PBEsol gives LaKO2 [P63/mmc] (remark: without LO-TO splitting) a highest-frequency Γ mode without LO–TO splitting of 433 cm⁻¹.

HSEsol gives MgRaPH [P3m1] ((0001) biaxial strain, ε = +0.5%) (remark: without LO-TO splitting) a highest-frequency Γ mode without LO–TO splitting of 989 cm⁻¹.